gas-phase dissociative electron attachment e⁻ + Ga(CH2tBu)Cl2 → Ga(CH2tBu)Cl⁻ + Cl | B2GP-PLYP-D3(BJ)//ωB97X-D3(BJ) (remark: not checked against measurements) | thermochemical threshold energy at 0 K: 2.50 eV
gaseous MoO2F⁻, singlet, anion of: fluorodioxomolybdenum | ωB97X-D3(BJ) | harmonic wavenumber (mode 1 of 6 in ascending order): 103 cm-1 | harmonic wavenumber (mode 2 of 6 in ascending order): 205 cm-1 | harmonic wavenumber (mode 3 of 6 in ascending order): 295 cm-1 | harmonic wavenumber (mode 4 of 6 in ascending order): 562 cm-1 | harmonic wavenumber (mode 5 of 6 in ascending order): 941 cm-1 | harmonic wavenumber (mode 6 of 6 in ascending order): 1001 cm-1
second transition state in the aqueous cleavage of the B-O bond of B(OH)2-OSi(OH)3 (a cluster model of borosilicate glass) by H3PO4, 3 further explicit waters, etchant at 1 mol/L, associative path; at this point: B-O breaks and H transfer | ωB97M-V/SMD//B3LYP-D4 | B-O Wiberg bond order (bond to the leaving group): 0.58 | intrinsic atomic orbital charge on the central B: 0.88 e | intrinsic atomic orbital charge on the leaving O: -0.84 e
an isolated pair of neutral I and Hf atoms, lowest electronic state found, relative to the separate atoms | scalar-relativistic CCSD(T) (remark: not checked against measurements) | interaction energy (0.6 Å apart): 2211.3 eV | interaction energy (0.7 Å apart): 1263.2 eV | interaction energy (0.8 Å apart): 746.7 eV | interaction energy (0.9 Å apart): 462.4 eV | interaction energy (1 Å apart): 298.2 eV
atomic F adsorbed on bare bixbyite In2O3(111), coverage 0.56 per nm² | ωB97M-V//r2SCAN+rVV10 (remark: not checked against measurements) | adsorption energy (negative if bound): -2.68 eV | adsorption energy (against half a free F2 molecule): -1.87 eV
amorphous Ta2O5 with 4.7 OH per nm², reaction Ru(tmm)(CO)3 → Ru(tmm)(CO)2* + CO (Ru(tmm)(CO)3 = tricarbonyl(trimethylenemethane)ruthenium) at a full inhibitor layer of acetylacetone (enol) (bound by Hacac + OH* → C5H7O2* + H2O; 3.1 per nm²), 1.27 nm² cell | ωB97M-V//r2SCAN+rVV10 (remark: not checked against measurements; one patch of a glass that a learned potential made; the slab has a lower form) | reaction energy (from the separated reactants to the adsorbed products): 0.49 eV | reaction energy (from the separated reactants to the separated products): 0.55 eV
clean m-HfO₂(1̄11), Si atom (in H6NSi2; bonded to 3 H and N; one of 2 alike) of reacted trisilylamine (split into SiH3 (on O) and H6NSi2 (on Hf)), θ = 0.76 nm⁻² | HSE06 ΔSCF on r2SCAN+rVV10 geometries (remark: its lab check passed, but had no case like this; other products may be lower) | core-level Si 2p3/2 binding energy (from the vacuum level of the adsorbate-free surface, calibrated to one measured line): 106.04 eV
clean Cu(111) surface, reaction HfCp(NMe2)3 → Hf(C5H5)(NMe2)2* + NMe2* (HfCp(NMe2)3 = (cyclopentadienyl)tris(dimethylamido)hafnium) at a full inhibitor layer of pyrrole (bound by pyrrole → C4H4N* + ½ H2; 4.0 per nm²), 1.48 nm² periodic slab, gas held at 10 Pa | transition-state theory on r2SCAN+rVV10 (remark: not checked against measurements; an unconfirmed saddle; the inhibitors move aside, over an unknown barrier; with estimated vibrations) | log10 of the prefactor of the reaction from the adsorbed state in s⁻¹ (250 °C): 9.8 | log10 of the rate constant of the reaction from the adsorbed state in s⁻¹ (250 °C): -4.6
unsupported ultrathin film of rutile-phase SnO₂ (P42/mnm) consisting of 5 cation planes parallel to (100), bare surfaces | r2SCAN+rVV10 (remark: not checked against measurements; the k-mesh can miss a band edge) | electron affinity (from the bulk band edge, mean of both faces): 6.60 eV
Lu-doped wurtzite GaN with Lu on 16.7% of cation sites, (0001) monodomain film, in-plane biaxial strain +1%, a single quasi-random Ga₄₀Lu₈N₄₈ configuration | r2SCAN+rVV10 | clamped-ion piezoelectric constant e33: -0.80 C/m² | internal-strain part of the piezoelectric constant e33: 2.29 C/m² | clamped-ion elastic constant C33: 389 GPa
amorphous ternary oxide containing indium and gallium in a mole ratio of 1 to 5, Ga atom (bonded to 4 O; 3.88 Å from the defect) at an O vacancy (charge 0; the missing O was bonded to 3 Ga; nearest metals Ga at 1.5 Å, Ga at 1.6 Å, Ga at 2.2 Å, Ga at 3.5 Å and Ga at 3.9 Å) | HSE06 on r2SCAN geometries (remark: such values missed their lab check; a learned potential made the glass) | quadrupole coupling C_Q of ⁷¹Ga: 16.2 MHz
AlH₂(ads) → AlH(ads) + H(ads) on Al-terminated Al₃Ta(110) | rev-vdW-DF2 (remark: this method puts whole depositions too far uphill) | reaction energy (each species adsorbed separately): 0.62 eV
Y-doped wurtzite GaN with Y on 33.3% of cation sites, (0001) film, in-plane biaxial strain +3%, a single quasi-random Ga₃₂Y₁₆N₄₈ configuration | DFT-PBEsol (remark: not checked against measurements) | lattice constant a: 3.499 Å | lattice constant c: 5.122 Å
gaseous NbO(NH2), name: amidooxoniobium | CCSD(T)//ωB97X-D3(BJ) (remark: not checked against measurements; a ground state's spin is unsure) | adiabatic electron affinity: 1.04 eV | anion vertical detachment energy: 1.20 eV
amorphous ternary oxide containing gallium and zinc in a mole ratio of 2 to 1, O atom (bonded to 3 Ga; 3.66 Å from the defect) at an O vacancy holding two H (charge +2; as one H on metal and a hydroxyl; the missing O was bonded to 3 Ga; nearest metals Ga at 1.6 Å, Ga at 2.0 Å, Ga at 2.3 Å, Zn at 3.1 Å and Ga at 3.2 Å) | DFT (r2SCAN) (remark: such values missed their lab check; a learned potential made the glass) | quadrupole coupling C_Q of ¹⁷O: 5.50 MHz | field-gradient asymmetry η: 0.38
beta-silicon nitride (space group P6₃/m, hexagonal), phosphorus–hydrogen defect pair (P(Si)–Hᵢ), charge +1, spin 1/2, about C1 symmetry, nucleus: N with 3 Si at 1.73 to 1.75 Å, 2.41 Å from the atom with the most spin | r2SCAN on HSE06 geometries (remark: this charge is never the stable one) | quadrupole coupling eQVzz/h of ¹⁴N: -2.28 MHz | net spin on the atom (in its Voronoi cell): 0.051 electrons
interstitial H near the interface of Si3N4 on the polar faces of Al0.25Ga0.75N, 3.6 Å into the Al0.25Ga0.75N from interface 1, the metal face, (0001), of Al0.25Ga0.75N against Si3N4, bonded to 1 N at charge +1, bonded to 1 Al + 2 Ga at charge -1 | hybrid DFT (HSE06) (remark: one site in one model; its depth differs with its charge; this method missed its lab check) | transition level above valence band of Al0.25Ga0.75N (+1/-1): 2.95 eV | transition level below conduction band of Al0.25Ga0.75N (+1/-1): 0.77 eV | transition level above valence band of amorphous Si3N4 (+1/-1): 2.16 eV | transition level below conduction band of amorphous Si3N4 (+1/-1): 2.29 eV
first transition state in the aqueous cleavage of the Si-N bond of Si(NH2)3-N(CH3)2 (a cluster model of SiCN) by acid hydrolysis with H3O⁺, 3 further explicit waters, etchant at 1 mol/L, associative path; at this point: Si-O forms | B3LYP-D4/C-PCM | Si-N distance (bond to the leaving group): 1.916 Å | magnitude of the imaginary frequency: 102 cm-1 | Si-O distance (forming bond): 2.436 Å | angle between the forming bond and the bond to the leaving group: 176 degrees
Σ25 (534)[11-2] symmetric tilt grain boundary in fcc Ir | PBEsol + Landauer transport (remark: the same calculation in r2SCAN missed its lab check) | specific resistance: 0.570 fΩ m² | mean electron reflection probability: 52.8 % | Landauer conductance per area: 0.9257 ×10¹⁵ S/m²
B-doped wurtzite AlN with B on 4.17% of cation sites, ε = +1% (biaxial), (0001) film, Al₄₆B₂N₄₈ SQS supercell, collective wurtzite-to-wurtzite inversion via the layered-hexagonal geometry | r2SCAN+rVV10 (remark: not checked against measurements) | switching barrier: 358.2 meV per formula unit | energy of the reversed state relative to the start, with the dopants left in place: 0.0 meV per formula unit
hydroxylated α-cristobalite SiO₂(101) (single silanols, 4.9 OH/nm²), band of the Si-O stretch of OH bonded to Hf and Si (mixed with the motion of the slab's own bonds; one mode per cell) at the reacting site after the step O-H* + HfBr4 → O-HfBr3* + HBr, simulation cell of 1.6 nm² | DFT-PBEsol (remark: not checked against measurements; the product may have lower forms; less sure, as it couples to atoms that were held; rough, from few k-points) | infrared intensity (per cell, summed over both in-plane directions): 440 km/mol
3C-silicon carbide (space group F4̄3m, cubic), vacancy–hydrogen defect pair (V(C)–Hᵢ), 3C polytype, charge 0, spin 1/2, about C2v symmetry, nucleus: Si with 1 H at 1.63 Å and 3 C at 1.87 to 1.89 Å, with the most spin, mean of 2 alike | DD-PBE0 on HSE06 geometries | net spin on the atom (in its Voronoi cell): 0.198 electrons
Al/1H-NbS₂ free-standing monolayer with one S2 double vacancy, both S atoms of a column removed (one Al atom) | RPBE on rev-vdW-DF2 geometries (remark: not checked against measurements) | barrier to pass through the sheet from where it lands: 1.57 eV
reactant adduct in the vapor-phase ligand-exchange step NbI₅ + BH₃ → NbHI₄ + BH₂I, 2S+1 = 1 | ωB97X-D3(BJ) | entropy at 298 K and 1 bar relative to the separated reactants: -120.0 J/(mol K) | total Hirshfeld charge on the first reactant's atoms: 0.33 e
ZrCl4 adsorbed on bare anatase TiO2(101), coverage 0.86 per nm², intact | rev-vdW-DF2//r2SCAN+rVV10 (remark: not checked against measurements) | adsorption energy (negative if bound): -2.14 eV
surface reaction Al(N(CH₃)₂)(C5H5)* → Al(N(CH₃)₂)* + C5H5* on NiAl(110) (Al/Ni termination) | rev-vdW-DF2 (remark: this method missed its lab check; no saddle was found on the path) | energy of the proposed path's top above the adsorbed reactant: 0.96 eV
a-InGaZnO₄, Zn atom (neighbours O at 1.89, 1.95 and 1.99 Å; nearest metal Zn at 2.89 Å; 2.05 Å from the defect) at an O vacancy holding one H (charge 0; as H on metal; the missing O was bonded to 1 In, 1 Ga and 1 Zn; nearest metals In at 1.9 Å, Zn at 2.0 Å, Ga at 2.3 Å, In at 2.8 Å and In at 3.5 Å) | HSE06 on r2SCAN geometries (remark: a learned potential made the glass; it may ionize in a larger cell; this form is never the stable one in HSE06) | net s spin on the atom (in its PAW sphere): 0.032 electrons | net p spin on the atom (in its PAW sphere): 0.029 electrons | net d spin on the atom (in its PAW sphere): 0.013 electrons
Cu₂O(100) slab with 5.6 bridge-bonded OH per nm² (native Cu oxide model), reaction Ru(PhEt)(Et-chd) → C16H21Ru* + H* (by C-H scission; Ru(PhEt)(Et-chd) = (1-ethyl-1,4-cyclohexadiene)(ethylbenzene)ruthenium), 1.43 nm² periodic slab, gas held at 10 Pa | transition-state theory on optB88-vdW//r2SCAN+rVV10 (remark: r2SCAN+rVV10 missed its lab check on sticking probabilities; a by-product's leaving isn't counted; a lower path may exist; crowded by its periodic images; the product can fall back, so it assumes a further step that takes 1 s; with estimated vibrations) | log10 of the net rate per site in s⁻¹, ignoring competing reactions (150 °C): -18.8 | log10 of the net rate per site in s⁻¹, ignoring competing reactions (250 °C): -18.2 | log10 of the net rate per site in s⁻¹, ignoring competing reactions (350 °C): -17.9 | log10 of the net rate per site in s⁻¹, ignoring competing reactions (450 °C): -17.6
zinc-blende GaP (space group F-43m), interstitial Cl, in the lowest form on its migration path | DFT-PBEsol (remark: a rival form or path lies close; not checked against measurements) | lowest principal value of the elastic dipole (positive if it expands the crystal) (charge +1, Fermi level at the valence band top): 6.7 eV | middle principal value of the elastic dipole (positive if it expands the crystal) (charge +1, Fermi level at the valence band top): 7.0 eV | highest principal value of the elastic dipole (positive if it expands the crystal) (charge +1, Fermi level at the valence band top): 23.4 eV
surface reaction Ru(C₆H₆)(chd)(ads) → Ru(C₆H₆)(ads) + chd(ads) on Ru(101̄5), chd: 1,3-cyclohexadiene | rev-vdW-DF2 (remark: the barrier may be too low, as DFT didn't follow the whole path; DFT didn't follow the whole path) | Ru-C distance in the transition state (breaking bond): 2.94 Å | magnitude of the transition state's imaginary frequency (rigid slab): 65 cm-1 | net Bader charge on the adsorbate in the transition state: -0.80 e | zero-point correction to the forward barrier: -0.08 eV
bare TiN(111), ending in Ti | RPBE (remark: the slab's magnetism may be an artefact) | work function: 4.34 eV
aqueous equilibrium [WO3(OH)]⁻ + C2H5NO2 ⇌ [WO2(C2H4NO2)(OH)2]⁻, ligand, in any protonation state: glycinate | PBE0-D3(BJ)/SMD//B3LYP-D4 with no outer waters (remark: not checked against measurements, and ωB97M-V/SMD's mean absolute error on binding constants is 8.1 log units) | log10 of the equilibrium constant at 25 °C: 1.7